Computed values

r2SCAN run on Nb3Co2NiSi3 (P3m1, no. 156), +2% uniaxial strain along [0001], other dimensions held finished: mean distance to the nearest neighbour = 2.406 Å, shortest distance from Co to its first shell of neighbours = 2.372 Å, longest distance from Co to its first shell of neighbours = 3.006 Å
r2SCAN run on Rh5Al3 (Cmmm, no. 65), on the lattice of Pd5Al3 finished: mean distance to the nearest neighbour = 2.617 Å, mean distance from the Rh site to its first shell of neighbours = 2.753 Å
r2SCAN run on Al3S4 (C2/m, no. 12), on the lattice of Sc3S4 finished: mean distance to the nearest neighbour = 2.428 Å, mean distance from the Al site to its 6 nearest neighbours = 2.559 Å
r2SCAN run on Ti2Cr2N3 (I4/mmm, no. 139), +4.5% shear strain between [110] and [001] finished: mean distance to the nearest neighbour = 1.987 Å, shortest distance from Cr to its first shell of neighbours = 1.988 Å, longest distance from Cr to its first shell of neighbours = 2.065 Å
r2SCAN run on W2CoAg4Cu (P4/mmm), on the lattice of W2CoPt4Cu finished: mean distance to the nearest neighbour = 2.720 Å, mean distance from the Ag site to its 12 nearest neighbours = 2.736 Å
r2SCAN run on Pd3Ir (P63/mmc), on the lattice of Pd3Co finished: mean distance to the nearest neighbour = 2.695 Å, mean distance from the Ir site to its 12 nearest neighbours = 2.715 Å
r2SCAN run on Au2CuSbS4 (I-42m, no. 121), on the lattice of Ag2CuSbS4 finished: mean distance to the nearest neighbour = 2.377 Å, mean distance from the Au site to its 4 nearest neighbours = 2.505 Å
r2SCAN run on Mo5Ag2 (C2/m, no. 12), on the lattice of Mo5Cu2 finished: mean distance to the nearest neighbour = 2.585 Å, mean distance from the Ag site to its 12 nearest neighbours = 2.755 Å
PBEsol run on Hf8Mo (I4/mmm, no. 139), on the lattice of Ta8Mo finished: mean distance to the nearest neighbour = 2.770 Å, mean distance from the Hf site to its first shell of neighbours = 2.947 Å
HSE06 run on LiZrIrSi (F-43m, no. 216), on the lattice of LiTiIrSi finished: mean distance to the nearest neighbour = 2.568 Å, mean distance from the Zr site to its 8 nearest neighbours = 2.568 Å
r2SCAN run on CdMnOS (P4/nmm, no. 129), on the lattice of CdCoOS finished: mean distance to the nearest neighbour = 2.278 Å, mean distance from the Mn site to its 4 nearest neighbours = 1.996 Å
r2SCAN run on ordered Hf0.5Zr0.5SnS4 (C2/m, no. 12), +2.4% biaxial strain in the (001) plane, other dimensions held finished: mean distance to the nearest neighbour = 2.569 Å, shortest distance from Sn to its first shell of neighbours = 2.576 Å, longest distance from Sn to its first shell of neighbours = 2.640 Å
r2SCAN run on LaYScAlO6 (R3, no. 146), -1.5% uniaxial strain along [11-20], other dimensions held finished: mean distance to the nearest neighbour = 2.009 Å, shortest distance from La to its first shell of neighbours = 2.295 Å, longest distance from La to its first shell of neighbours = 2.310 Å
PBEsol run on SnMg2F6 (P-62m, no. 189), +1% uniaxial strain along [0001], other dimensions held finished: mean distance to the nearest neighbour = 2.058 Å, shortest distance from Sn to its first shell of neighbours = 2.450 Å, longest distance from Sn to its first shell of neighbours = 2.450 Å
PBEsol run on Pt3TeSe3S2 (Cm), -4.5% biaxial strain in the (010) plane, other dimensions held finished: mean distance to the nearest neighbour = 2.430 Å, shortest distance from Pt to its first shell of neighbours = 2.364 Å, longest distance from Pt to its first shell of neighbours = 2.591 Å
r2SCAN run on BaMg5Ni2 (Immm, no. 71), on the lattice of BaMg5Au2 finished: mean distance to the nearest neighbour = 2.791 Å, mean distance from the Ni site to its 7 nearest neighbours = 2.733 Å